Simulation summary

formula; symmetry; theory; formation energy [eV per atom]
Ge3SbN3S3; P6_3; r2SCAN+rVV10; -0.19